Simulation summary

formula & space group & functional & rigidity modulus [GPa] & Young's modulus [GPa] \\
\hline
MgCd3Te4 & Pmn21 & r2SCAN meta-GGA & 14 & 36 \\
Ca2Sc3Ge4 & Pnma & r2SCAN meta-GGA & 41 & 104 \\
Zr$_{3}$PbSnC$_{2}$ & #10 & r2SCAN meta-GGA & 71.8 & 180 \\
GaTi$_{15}$O$_{32}$ & #8 & r2SCAN+U & 61 & 164 \\
MgHfN2 & R-3m & DFT (PBEsol) & 140 & 337 \\
NaSi$_{6}$N$_{4}$ & #9 & r2SCAN meta-GGA & 90 & 222 \\
GeOsS & #14 & r2SCAN+rVV10 & 126 & 304 \\
Cd$_{2}$O(SO$_{4}$) & #15 & r2SCAN meta-GGA & 23 & 63 \\
CaSiTeO6 & P6322 & r2SCAN meta-GGA & 62 & 160 \\
LaCo2AsN & Cmcm & r2SCAN meta-GGA & 76 & 192 \\
CsUV$_{3}$O$_{11}$ & #2 & r2SCAN meta-GGA & 28 & 74 \\
NdPt3Be2 & Cmmm & r2SCAN meta-GGA & 50 & 136 \\
NbPt$_{2}$ & #71 & r2SCAN meta-GGA & 114 & 299 \\
Ti4KO3N2 & P-6m2 & r2SCAN+rVV10 & 117 & 293 \\
YIr$_{3}$B & #7 & r2SCAN meta-GGA & 95 & 251 \\
CuTi6N3S6 & P-31m & r2SCAN meta-GGA & 44 & 116 \\
V2Mo2O7 & P-1 & r2SCAN meta-GGA & 101 & 261 \\
CaRh$_{3}$Ga$_{2}$ & #191 & r2SCAN meta-GGA & 66 & 172 \\
K$_{6}$Li$_{16}$Au$_{7}$ & #225 & r2SCAN meta-GGA & 10 & 26 \\
Ba2CaO3 & P-3m1 & r2SCAN meta-GGA & 42 & 108 \\
Mg$_{5}$Ga$_{6}$O$_{14}$ & #36 & r2SCAN meta-GGA & 34 & 90 \\
CaThBi$_{2}$ & #123 & r2SCAN meta-GGA & 28 & 72 \\
Hf4Nb4TlGe8Sb4Te4 & Cmmm & r2SCAN+rVV10 & 42 & 104 \\
SbF$_{5}$ & #15 & r2SCAN+rVV10 & 17 & 40 \\